DFT results

Au$_{2}$Na$_{3}$KP$_{2}$ [Pm] | r²SCAN | distance to the next valence band: 0.25 eV